Calculated properties

rhombohedral Sc2InYN4 (space group R3m)
functional: PBEsol
mean electron mass: 0.40 electron masses

triclinic Ag2HgBr2I2 (space group P1)
functional: GFN1-xTB (tight binding)
hole mass (harmonic mean over directions): 0.977 m_e
shear modulus (Hill average): 5.77 GPa
Young's modulus (Hill average): 14.92 GPa
Poisson's ratio (Hill average): 0.293
longitudinal speed of sound in a polycrystal: 1.882 km/s

tetragonal magnesium indium selenide (space group P-42m)
functional: BLYP
lowest optical phonon at the zone centre (negative if imaginary): 57.06 cm⁻¹

alpha-dimagnesium tricarbide, ε_biax = -3.6% in the (001) plane, all other strains zero
functional: r²SCAN
lowest optical phonon at the zone centre (negative if imaginary): 97.53 cm⁻¹
mean electronic relative permittivity: 5.208
long-wavelength refractive index (mean over directions): 2.282

orthorhombic Cd3Zn2Se2Te3 (space group Imm2), ε_biax = +2% in the (010) plane, all other strains zero
functional: HSE06
computed smallest direct gap: 1.323 eV
energy relative to the unstrained cell: 7.734 meV/atom
mean in-plane stress, positive in tension: 1.971 GPa

trigonal Ga2AlBP4 (space group P3m1), (10-10) in-plane biaxial strain of +3%
functional: PBEsol
computed smallest direct gap: 0.483 eV

tetragonal NaKSeO4 (space group I-4)
functional: r²SCAN
volume: 20 Å³ per atom

Ga2NAs (space group P3m1)
functional: r²SCAN
volume: 17 Å³ per atom

cubic YScAgIn (space group F-43m)
functional: r²SCAN
volume: 23 Å³ per atom

SnAs3 (space group Pmm2)
functional: LDA
volume: 22 Å³ per atom

trigonal MgCdMo2N4 (space group P-3m1)
functional: EV93
density of states within about 0.2 eV of the Fermi level: 0.066 states/eV per atom

orthorhombic Sc5InN6 (space group Pmmm)
functional: PBEsol
lowest optical phonon at the zone centre (negative if imaginary): 111.3 cm⁻¹
mean lattice thermal conductivity at 300 K: 15.33 W/(m K)
mean lattice thermal conductivity at 300 K with a single isotope of each element: 15.34 W/(m K)

orthorhombic V2Rh3 (space group Immm), external pressure of 12 GPa
functional: PET-OMAD-S (machine-learned potential)
lowest optical phonon at the zone centre (negative if imaginary): 90.93 cm⁻¹

monoclinic sulfur(VI) oxide (space group P21/c), ε_biax = +3% in the (010) plane, all other strains zero
functional: r²SCAN+rVV10
energy relative to the unstrained cell: 1.968 meV/atom
mean in-plane stress, positive in tension: 0.706 GPa

rhombohedral SrCa (space group R-3m)
functional: SOGGA11
energy of formation: 0.0 eV per atom

Ti6NbMoC4 (space group R3m)
functional: HSE06
density of states within about 0.4 eV of the Fermi level: 0.484 states/eV per atom

tetragonal ZnAl2SiN4 (space group I-42m)
functional: BEEF-vdW
lowest optical phonon at the zone centre (negative if imaginary): 203.6 cm⁻¹

rhombohedral CaLa2SnO6 (space group R3)
functional: PBEsol
bulk modulus: 106 GPa

hexagonal Mg2ZnO3 (space group P-6m2), (0001) in-plane biaxial strain of +2%
functional: r²SCAN
energy relative to the unstrained cell: 6.480 meV/atom
mean in-plane stress, positive in tension: 4.625 GPa

tetragonal LaRu2SiAs (space group I4mm), (001) in-plane biaxial strain of +0.5%
functional: PET-MAD-S 1.6 (machine-learned potential)
remark: without LO-TO splitting
top optical phonon: 322 cm⁻¹

tetragonal AgCu2GaO4 (space group I-42m)
functional: PBEsol+SOC
net moment: 0.2 μB per atom

monoclinic WAlS4 (space group P21/c)
functional: r²SCAN
computed band gap: 0.0 eV

rhombohedral KLi2As (space group R3m)
functional: PBEsol
elastic constant C33: 41.63 GPa
elastic constant C44: 2.71 GPa
Poisson's ratio (Hill average): 0.267

orthorhombic Re2FeAl (space group Pmmm)
functional: PBEsol
lattice constant a: 3.035 Å
lattice constant b: 4.186 Å
lattice constant c: 4.193 Å
density: 14.19 g/cm³
mean distance to the nearest neighbour: 2.585 Å
mean distance from Re to its 14 nearest neighbours: 2.758 Å